Q: What does HSE06+D3 give for (C2H5ON)(As4O6) (P-1, no. 2)?
A: The calculated band gap is 5.24 eV.

Task: estimate the r2SCAN result for Mn2Ni3Ga (P-3m1).
Answer: calculated band gap 0.00 eV